crystal & space group & method & result & experiment \\
\hline
BaCuSF (barium copper sulfur fluoride) & P4/nmm & HSEsol & calculated lowest direct bandgap 2.68 eV & band gap 3.2 eV (298 K, bulk sample, undoped) \\
C14 TiCr2 & P63/mmc & AM05 & total magnetic moment per atom 0.00 Bohr magnetons per atom & - \\